{"formula": "bare AlN(11-20)", "case": "neutral Sn atom on Al's site, 1.07 nm² supercell", "xc": "HSE06-D3(BJ)//r2SCAN+rVV10", "remark": "r2SCAN+rVV10 missed its lab check; the reference has a trapped carrier, so it depends on that one's depth", "segregation energy, L5 → L1, negative if favored [eV]": -3.10, "segregation energy from the fifth atomic layer to the second atomic layer (negative if favourable) [eV]": -0.74, "segregation energy from the fifth to the third atomic layer, negative if favorable [eV]": -0.60, "segregation energy from the fifth atomic layer to the fourth atomic layer (negative if favourable) [eV]": -0.18}